Calculated properties

Sr7Au3 (space group P63mc) by r²SCAN -> bulk modulus 23 GPa
SrCa2Mg3 (space group P4/mmm) by r²SCAN -> bulk modulus 24 GPa